Computed values

Eu₂Zn₅Pb in Cmcm; PBE+U; volume 23.1 Å^3/atom
Pt₆GeSi₂ in P6̄; GGA-PBE; ΔE_f -0.53 eV per atom
Ti₂Pt₃Se₁₀ in P3̄m1; LDA (VWN) (remark: doubtful); DOS within ~0.4 eV of E_F 0.320 states/eV per atom
ScCu₂InO₄ in P3̄m1, uniaxial strain ε = +1% along [11̄00]; MACE-MPA-0+D3(BJ) (machine-learned potential); volume 13.5 Å^3/atom